DFT results

According to r2SCAN, Ni2Pt7(10-10) surface (P-31m) (terminated by NiPt2 over 3 Pt) has a surface energy of 2.15 J/m².